Calculated properties

When the transition state for diffusion of N into the Al-terminated Al3Ta(110) surface (1.4 N atoms/nm², between its most stable site on the surface and that up to 2.15 Å deep) is calculated with rev-vdW-DF2, the height of N above the clean surface's top atoms is -1.42 Å, the distance from N to the nearest Al is 1.82 Å, the distance from N to the nearest Ta is 2.01 Å and the Bader charge of N is -2.21 e.
When Si-terminated ZrSi₂(021) with subsurface interstitial N (axes c < a < b, 1.6 N atoms/nm², most stable site 2.58 to 5.16 Å deep) is calculated with rev-vdW-DF2, the height of N above the clean surface's top atoms is -3.95 Å, the distance from N to the nearest Si is 1.73 Å, the distance from N to the nearest Zr is 2.13 Å and the Bader charge of N is -2.05 e.
We ran rev-vdW-DF2 on subsurface nitrogen occupying an interstitial position in Cu(111) (2.0 N/nm², most stable site at a depth of 2.15–4.3 Å) and found that its height of N above the clean surface's top atoms is -3.05 Å, its distance from N to the nearest Cu is 1.93 Å and its Bader charge of N is -1.11 e.
We ran rev-vdW-DF2 on nitrogen replacing one host atom in the outermost plane of the rhodium (100) surface (N moves off-site on relaxation) and found that its height of N above the clean surface's top atoms is 0.22 Å, its displacement of N from the lattice site is 2.04 Å, its distance from N to the nearest Rh is 1.92 Å, its Bader charge of N is -0.75 e and its largest displacement of a host atom is 0.16 Å.
We ran rev-vdW-DF2 on the Ti₅Si₃(0001) slab with one N atom substituted at the Ti site 0.2 Å below its Si/Ti-terminated surface (N moves off-site on relaxation) and found that its height of N above the clean surface's top atoms is -1.46 Å, its displacement of N from the lattice site is 2.31 Å, its distance from N to the nearest Ti is 2.02 Å, its Bader charge of N is -1.60 e and its largest displacement of a host atom is 0.39 Å.
We ran rev-vdW-DF2 on Si-terminated NiSi₂(111) with one Ni atom 0.7 Å below the surface replaced by N (N moves off-site on relaxation) and found that its height of N above the clean surface's top atoms is 0.74 Å, its displacement of N from the lattice site is 1.46 Å, its distance from N to the nearest Si is 1.83 Å, its Bader charge of N is -2.07 e and its largest displacement of a host atom is 0.54 Å.
When the transition state of nitrogen in-diffusion at the aluminum-terminated RuAl(100) surface (N at 1.4 at./nm², between its strongest binding sites on the surface and within 2.15 Å below it) is calculated with rev-vdW-DF2, the height of N above the clean surface's top atoms is -0.12 Å, the distance from N to the nearest Al is 1.83 Å, the distance from N to the nearest Ru is 1.94 Å and the Bader charge of N is -1.35 e.
We ran rev-vdW-DF2 on subsurface N_i in CuAl₂(001) (θ phase, Al termination) (N coverage 9.6 atoms/nm² (7 per cell), most weakly bound atom at its most stable subsurface site within 2.15 Å of the surface, the rest staying adsorbed) (remark: the layer reconstructs the surface, and other reconstructions may be lower; a whole plane shifted sideways, so it may depend on the slab's size; metastable, as a structure with another adatom moved lies lower) and found that its height of N above the clean surface's top atoms is -1.38 Å, its distance from N to the nearest Al is 1.89 Å, its distance from N to the nearest other N of the layer is 3.00 Å and its Bader charge of N is -2.31 e.
When the transition state for diffusion of N into the W(110) surface (1.8 N atoms/nm², between its most stable site up to 2.15 Å deep and that 2.15 to 4.3 Å deep) is calculated with rev-vdW-DF2, the height of N above the clean surface's top atoms is -2.64 Å, the distance from N to the nearest W is 1.94 Å and the Bader charge of N is -1.43 e.
We ran rev-vdW-DF2 on N in place of one Ni atom 4.2 Å below the Al/Ni-terminated NiAl(110) surface (N relaxes off the site) and found that its height of N above the clean surface's top atoms is -3.26 Å, its displacement of N from the lattice site is 1.30 Å, its distance from N to the nearest Ni is 1.93 Å, its distance from N to the nearest Al is 1.94 Å, its Bader charge of N is -2.18 e and its largest displacement of a host atom is 0.38 Å.
We ran rev-vdW-DF2 on nitrogen replacing one host atom in the outermost plane of the niobium (110) surface (N moves off-site on relaxation) and found that its height of N above the clean surface's top atoms is -0.87 Å, its displacement of N from the lattice site is 1.36 Å, its distance from N to the nearest Nb is 2.10 Å, its Bader charge of N is -1.52 e and its largest displacement of a host atom is 0.30 Å.
We ran rev-vdW-DF2 on N_Si in TiSi₂(111) (C54 phase, Si termination, depth 3.1 Å) (nitrogen atom shifts off its nominal site on relaxing, crystal axes a < b < c) (remark: the clean surface is partly reconstructed; a host atom moved far off its site) and found that its height of N above the clean surface's top atoms is -3.66 Å, its displacement of N from the lattice site is 1.00 Å, its distance from N to the nearest Si is 1.92 Å, its distance from N to the nearest Ti is 1.98 Å, its Bader charge of N is -1.69 e and its largest displacement of a host atom is 1.24 Å.
When subsurface interstitial N under the Ru(0001) surface (the most weakly bound atom of an adsorbed layer of 10.5 N atoms/nm² (6 per cell), with the others left on the surface, most stable site 2.15 to 4.3 Å deep) is calculated with rev-vdW-DF2, the height of N above the clean surface's top atoms is -3.03 Å, the distance from N to the nearest Ru is 1.99 Å, the distance from N to the nearest other N of the layer is 4.57 Å and the Bader charge of N is -1.02 e.
When the saddle point for N migration into the Al/Sc-terminated (111) surface of Al₃Sc (the most weakly bound atom of an adsorbed layer of 4.6 N atoms/nm² (4 per cell), with the others left on the surface, between its most stable site up to 2.15 Å deep and that 2.15 to 4.3 Å deep) is calculated with rev-vdW-DF2, the height of N above the clean surface's top atoms is -3.71 Å, the distance from N to the nearest Al is 1.83 Å, the distance from N to the nearest Sc is 2.13 Å, the distance from N to the nearest other N of the layer is 5.24 Å and the Bader charge of N is -2.18 e.
We ran rev-vdW-DF2 on subsurface nitrogen occupying an interstitial position in Mo(110) (N coverage 10.7 atoms/nm² (6 per cell), most weakly bound atom at its most stable subsurface site within 2.15 Å of the surface, the rest staying adsorbed) and found that its height of N above the clean surface's top atoms is -0.89 Å, its distance from N to the nearest Mo is 1.97 Å, its distance from N to the nearest other N of the layer is 2.84 Å and its Bader charge of N is -1.44 e.
When the transition state for diffusion of N into the Ir(111) surface (the most weakly bound atom of an adsorbed layer of 10.3 N atoms/nm² (6 per cell), with the others left on the surface, between its most stable site on the surface and that up to 2.15 Å deep) is calculated with rev-vdW-DF2, the height of N above the clean surface's top atoms is -0.02 Å, the distance from N to the nearest Ir is 1.83 Å, the distance from N to the nearest other N of the layer is 3.21 Å and the Bader charge of N is -0.81 e.
We ran rev-vdW-DF2 on substitutional N at the Co site 3.0 Å below the Co/Si-terminated CoSi(100) surface (N moves off-site on relaxation) and found that its height of N above the clean surface's top atoms is -1.99 Å, its displacement of N from the lattice site is 1.23 Å, its distance from N to the nearest Si is 1.84 Å, its distance from N to the nearest Co is 2.16 Å, its Bader charge of N is -1.90 e and its largest displacement of a host atom is 0.48 Å.
We ran rev-vdW-DF2 on N in place of one Ta atom 3.3 Å below the Si-terminated TaSi2(10-12) surface (N relaxes off the site) and found that its height of N above the clean surface's top atoms is -2.56 Å, its displacement of N from the lattice site is 1.40 Å, its distance from N to the nearest Si is 1.81 Å, its Bader charge of N is -2.12 e and its largest displacement of a host atom is 0.81 Å.
When nitrogen replacing one host atom in the outermost plane of the tantalum (110) surface (N moves off-site on relaxation) is calculated with rev-vdW-DF2, the height of N above the clean surface's top atoms is 0.09 Å, the displacement of N from the lattice site is 1.77 Å, the distance from N to the nearest Ta is 2.04 Å, the Bader charge of N is -1.53 e and the largest displacement of a host atom is 0.53 Å.
When a single N_Si defect 0.5 Å beneath the Si-terminated t-WSi₂(112) surface (N moves off-site on relaxation) is calculated with rev-vdW-DF2, the height of N above the clean surface's top atoms is 0.43 Å, the displacement of N from the lattice site is 1.83 Å, the distance from N to the nearest Si is 1.73 Å, the distance from N to the nearest W is 1.89 Å, the Bader charge of N is -1.45 e and the largest displacement of a host atom is 0.45 Å.
We ran rev-vdW-DF2 on Si-terminated IrSi(011) with one Ir atom 3.5 Å below the surface replaced by N (b < a < c setting, N relaxes off-site) (remark: a whole plane shifted sideways, so it may depend on the slab's size) and found that its height of N above the clean surface's top atoms is -3.62 Å, its displacement of N from the lattice site is 1.15 Å, its distance from N to the nearest Si is 1.85 Å, its distance from N to the nearest Ir is 2.13 Å, its Bader charge of N is -1.99 e and its largest displacement of a host atom is 0.67 Å.
When N in place of one Pt atom 4.0 Å below the Si-terminated PtSi(011) surface (axes b < a < c, N relaxes off the site) is calculated with rev-vdW-DF2, the height of N above the clean surface's top atoms is -4.58 Å, the displacement of N from the lattice site is 1.15 Å, the distance from N to the nearest Si is 1.73 Å, the Bader charge of N is -2.17 e and the largest displacement of a host atom is 0.40 Å.